First-principles data

1. C$_{18}$H$_{8}$CuF$_{4}$N$_{2}$O$_{4}$ (space group P$\bar{1}$): r2SCAN+rVV10 local magnetic moment on Cu 0.66 Bohr magnetons
2. Hf$_{2}$ON$_{2}$ (space group P1): r2SCAN shifted to the HSE06 gap threshold energy for direct absorption of 1 per micrometer 3.70 eV, theoretical absorption onset relative to the band gap 0.53 eV, threshold energy for direct absorption of 10 per micrometer 4.20 eV, direct contribution to the absorption coefficient at 589 nm 0.00 per μm, ideal solar cell efficiency for a 0.5 μm thick absorber with direct absorption only 1.0 %
3. GeI$_{2}$ (space group R$\bar{3}$m): r2SCAN+rVV10 shifted to the HSE06 gap ordinary refractive index at 589 nm 3.15, index of refraction for c-polarized light (589 nm) 2.93
4. GaZn$_{4}$Ag (space group C2/m): r2SCAN free-carrier plasma frequency 7.92 eV, root mean square (RMS) electron velocity on the Fermi surface 12.0 ×10⁵ m/s, product of resistivity and mean free path 10.1 ×10⁻¹⁶ Ω m², lowest Drude plasma frequency 7.71 eV, maximum plasma frequency 8.29 eV, resistivity–mean free path product along the best axis 9.70 ×10⁻¹⁶ Ω m²
5. CsCuBrCl (space group Cmcm): r2SCAN+rVV10 shifted to the HSE06 gap n(0) 1.83, electronic contribution to the dielectric constant 3.33, refractive index at 589 nm 1.87, birefringence Δn at long wavelengths 0.052, birefringence at 589 nm 0.064, Abbe coefficient 24
6. BiCa$_{2}$Rb$_{3}$O$_{6}$ (space group C2/m): r2SCAN electron effective mass 0.60 m_0
7. AlMn$_{2}$Hf$_{3}$ (space group P4/mmm): r2SCAN free-carrier plasma frequency 3.34 eV, root mean square (RMS) electron velocity on the Fermi surface 3.77 ×10⁵ m/s, product of resistivity and mean free path 19.5 ×10⁻¹⁶ Ω m², lowest Drude plasma frequency 2.34 eV, maximum plasma frequency 3.74 eV, resistivity–mean free path product along the best axis 15.4 ×10⁻¹⁶ Ω m²
8. Pt$_{2}$Mg$_{3}$Ge$_{3}$ (space group Cmcm): r2SCAN density of states at the Fermi level with spin-orbit coupling 0.28 per eV per atom
9. C$_{18}$H$_{36}$I$_{20}$N$_{4}$ (space group P$\bar{1}$): r2SCAN + SOC VB spin splitting 0.00 meV, k-linear spin-splitting coefficient of the valence band 0.00 eV Å, spin splitting Δ$_{CB}$ 0.00 meV, conduction band spin splitting parameter α$_{c}$ 0.00 eV Å
10. Zn$_{7}$Au$_{5}$ (space group C2/m): r2SCAN ε″ (interband, 0.5 eV) 99, ε″ (interband, 0.75 eV) 80, ε″ (interband, 1 eV) 53, ε″ (interband, 1.25 eV) 32, ε″ (interband, 1.5 eV) 23, ε″ (interband, 2 eV) 15
11. Na4AgBr5 (space group R-3m): r2SCAN+rVV10 enthalpy of formation -1.52 eV atom⁻¹
12. CuNi$_{3}$Y$_{2}$Si$_{4}$ (space group P$\bar{4}$m2): r2SCAN NN Ni–Si separation 2.30 angstrom, NN Cu–Si separation 2.35 angstrom, NN Y–Si separation 3.01 angstrom
13. InPd$_{3}$Ca$_{2}$Ge$_{4}$ (space group P$\bar{4}$m2): r2SCAN magnitude of the In quadrupole coupling constant 67.9 MHz, maximum indium nuclear quadrupole resonance (NQR) frequency 11.3 MHz
14. Sr2AcUO6 (space group P21/c): r2SCAN+U enthalpy of formation -3.50 eV atom⁻¹
15. V$_{3}$Nb$_{2}$Ge (space group P6$_{3}$/mmc): r2SCAN modulus of rigidity 69.7 GPa, Young's modulus 186 GPa, ν 0.34, volumetric mass density 7.60 g/cm³, modulus of hydrostatic compression 191 GPa, Ranganathan–Ostoja-Starzewski anisotropy index 0.34
16. CuRh$_{2}$Ca$_{2}$ (space group Immm): r2SCAN resistivity–mean free path product along the worst axis 49.7 ×10⁻¹⁶ Ω m²